Simulation summary

the elementary step CH3CHC(C)O* + * → CH2CHC(C)O* + H* on Ru(10-15) was studied in RPBE//rev-vdW-DF2, where its activation barrier from the adsorbed reactant equals 0.64 eV.

cleavage of hydrogen from surface-bound C2H6, with C2H5 and H both staying adsorbed, on C54-TiSi2(111) terminated by silicon was studied in rev-vdW-DF2 (remark: this method missed its lab check), where its activation barrier from the adsorbed reactant equals 1.39 eV and its energy of the transition state relative to the gas-phase reactant equals 1.17 eV.

the bond-breaking step that turns adsorbed CH3CO into adsorbed CH3C plus oxygen adatom on Al/Rh-terminated RhAl(110) was studied in optB88-vdW//rev-vdW-DF2 (remark: the same calculation in rev-vdW-DF2 missed its lab check), where its activation barrier from the adsorbed reactant equals 1.15 eV.

the bond-breaking step that turns adsorbed CHNH into adsorbed HCN plus hydrogen adatom on Co/Si-terminated CoSi(100) was studied in rev-vdW-DF2 (remark: this method missed its lab check), where its activation barrier from the adsorbed reactant equals 1.56 eV.